DFT results

Within r2SCAN+SOC, rubidium hexafluorobromate(V) (space group R-3, #148) is found to have a VB spin splitting of 0.00 meV, a valence-band spin-splitting strength αv of 0.00 eV Å, a spin splitting ΔCB of 0.00 meV and a spin-splitting coefficient αCB of 0.00 eV Å.